InTlNa2I4 (P2/m)
functional: DFT (LDA)
remark: doubtful: it includes the strain energy of another functional's geometry
E_form: -1.09 eV per atom

Ga3In2As4Sb (Cm)
functional: PET-MAD-S 1.6 (machine-learned potential)
cell volume per atom: 26.1 Å3/atom

Al2YSc2N5 (R3m)
functional: DFT-HSE06
E_form: -1.57 eV per atom

GaSnCu2P4 (I-4)
functional: DFT-r2SCAN
cell volume per atom: 19.8 Å3/atom

α-cobalt (P63/mmc), +2% strain applied along the [1-100] axis
functional: DFT-PBEsol
remark: without LO-TO splitting
maximum zone-center phonon frequency (no LO-TO splitting): 266 cm^-1

In3PtLa4 (Pmm2)
functional: MACE-MPA-0 (machine-learned potential)
remark: doubtful: it relaxed to a cell whose proportions differ from the given one's by over 8%
cell volume per atom: 30.7 Å3/atom

Al6TiLu (P4/mmm)
functional: MACE-MPA-0 (machine-learned potential)
c44: 77.26 GPa
ν_VRH: 0.233
polycrystalline longitudinal sound velocity: 6.168 km/s
S-wave velocity of the polycrystalline material: 3.639 km/s
Debye temperature from elastic constants: 467.1 K

PbCo2Mn (Fm-3m)
functional: DFT-PBEsol
bulk modulus B: 173 GPa

ordered Ga0.75Al1.25AsBi (R3m)
functional: DFT-PBEsol
E_form: -0.07 eV per atom

ordered In0.5Al0.5Sb (R3m), uniaxially strained by +1.6% along [11-20], zero transverse strain
functional: DFT-PBEsol
remark: without LO-TO splitting
maximum zone-center phonon frequency (no LO-TO splitting): 310 cm^-1

ordered CuTe0.5S0.5 (Cmc21), at the lattice parameters of Ag2TeS
functional: DFT-PBEsol
remark: doubtful: a control may not isolate what it is meant to, or may not be quite as described
min. optical phonon freq. at Γ (imag. as negative): -48.09 cm^-1

Al4PBiSb2 (P-4m2)
functional: DFT-HSE06
remark: without LO-TO splitting
maximum zone-center phonon frequency (no LO-TO splitting): 384 cm^-1

SnSi6C (P3m1), pressurized to 5 GPa
functional: PET-MAD-S 1.6 (machine-learned potential)
cell volume per atom: 18.2 Å3/atom

NbTa2ZrB4 (Pmm2)
functional: DFT-HSE06
density of states N(E) averaged over approximately E_F ± 0.2 eV: 0.196 states/eV per atom

GaScYN3 (P3m1)
functional: DFT-PBEsol
electron band mass: 0.35 m_e

ordered Sr1.5Ca0.5Mg (P4/mmm), at the lattice parameters of Ba3CaMg2
functional: SCAN
density of states N(E) averaged over approximately E_F ± 0.2 eV: 1.011 states/eV per atom